First-principles data

BaAu2O4 (space group I41/a) by r2SCAN meta-GGA → shear modulus 34.0 GPa, E 91.9 GPa, ν 0.35, crystal density 9.19 g/cm3, bulk modulus −V(∂P/∂V) 98.2 GPa, A$_U$ 1.5
orthorhombic Y$_2$Au$_2$Si$_3$ (space group #63) by r2SCAN meta-GGA → shear modulus 56.5 GPa, E 146 GPa, ν 0.29, crystal density 8.17 g/cm3, bulk modulus −V(∂P/∂V) 115 GPa, A$_U$ 0.11
cubic C$_{14}$H$_{24}$Cl$_{12}$MnN$_8$Nb$_6$ (space group #225) by r²SCAN+rVV10 → shear modulus 10.0 GPa, E 27.1 GPa, ν 0.36, crystal density 2.46 g/cm3, bulk modulus −V(∂P/∂V) 31.3 GPa, A$_U$ 2.4
Pd2PtGe4 (space group C2/m) by r2SCAN meta-GGA → shear modulus 52.4 GPa, E 138 GPa, ν 0.32, crystal density 9.67 g/cm3, bulk modulus −V(∂P/∂V) 120 GPa, A$_U$ 1.3
monoclinic YIrAl$_{11}$ (space group #12) by r2SCAN meta-GGA → shear modulus 43.6 GPa, E 115 GPa, ν 0.31, crystal density 4.44 g/cm3, bulk modulus −V(∂P/∂V) 102 GPa, A$_U$ 0.53
Cd2V2O7 (space group C2/m) by r2SCAN meta-GGA → shear modulus 30.0 GPa, E 81.4 GPa, ν 0.36, crystal density 4.71 g/cm3, bulk modulus −V(∂P/∂V) 92.0 GPa, A$_U$ 0.81
cubic PtSbS (space group #198) by r2SCAN meta-GGA → shear modulus 38.5 GPa, E 103 GPa, ν 0.34, crystal density 9.52 g/cm3, bulk modulus −V(∂P/∂V) 109 GPa, A$_U$ 0.05
rhombohedral Cr$_4$SnTe$_8$ (space group #166) by r²SCAN+rVV10 → shear modulus 17.9 GPa, E 45.7 GPa, ν 0.27, crystal density 5.99 g/cm3, bulk modulus −V(∂P/∂V) 31.6 GPa, A$_U$ 1.2